Crystal  Symmetry  Theory  Remark  Magnetic moment [μB/atom]
V<sub>2</sub>Hg<sub>3</sub>O<sub>8</sub>  No. 212  r2SCAN+U  -  0.00
AcPb<sub>2</sub>Br<sub>2</sub>F<sub>5</sub>  No. 12  r2SCAN+rVV10  -  0.00
Rb5Ag42  P4/mmm  r2SCAN+rVV10  -  0.00
La<sub>23</sub>PdO<sub>48</sub>  No. 6  DFT-r2SCAN  the magnetic order is undecided  0.01
SnPtTe  No. 61  r2SCAN+rVV10  -  0.00
PaLa<sub>6</sub>O<sub>12</sub>  No. 148  DFT-r2SCAN  -  0.05
Ge<sub>2</sub>VO<sub>6</sub>  No. 15  r2SCAN+U  -  0.11
Th<sub>3</sub>La<sub>5</sub>Ge<sub>6</sub>  No. 38  DFT-r2SCAN  -  0.00
ThB<sub>2</sub>O<sub>5</sub>  No. 30  DFT-HSE06  -  0.00
Mo<sub>3</sub>InO<sub>6</sub>  No. 2  DFT-r2SCAN  -  0.00
Ti<sub>16</sub>Sr<sub>15</sub>GeO<sub>48</sub>  No. 42  DFT-r2SCAN  -  0.00
zirconium(III) nitride  No. 194  r2SCAN+rVV10  -  0.00
NdPtSb  P63mc  DFT-r2SCAN  4f moments left out  0.00
Sn<sub>4</sub>Ga<sub>5</sub>Ti<sub>15</sub>  No. 63  DFT-r2SCAN  the magnetic order is undecided  0.00
Au<sub>8</sub>IrNi<sub>12</sub>Co<sub>12</sub>  No. 147  DFT-r2SCAN  the magnetic order is undecided  0.93
NbHf<sub>2</sub>Sb<sub>2</sub>  No. 139  DFT-r2SCAN  -  0.00